Computed values

orthorhombic ordered Sc0.5In0.5N (Pmmm, #47), neutral N vacancy (next to 2 In and 4 Sc), vs. pure elements, 24 atoms/cell by r2SCAN+rVV10 => formation energy 3.5 eV